DFT results

Within HSE06@PBE, sinoite (Si2N2O) (+2% strain along the [001] axis, no transverse cell relaxation) is found to have a calculated smallest direct gap of 6.316 eV.
Within PBEsol, WS3 in P4/nmm, #129 is found to have a volume of 29.0 Å³/atom.
21R-SiC in R3m, #160 was studied in r2SCAN (remark: doubtful: it includes the strain energy of another functional's geometry), where its formation energy equals -0.36 eV/atom. Experimentally, SiC (phase not stated) has a formation enthalpy of -65.3 kJ/mol (298 K, marked uncertain).
PtNi3SiGe3 in Pm (-1.6% biaxial strain in the (001) plane) was studied in PET-OMat-S (machine-learned potential), where its volume equals 14.0 Å³/atom.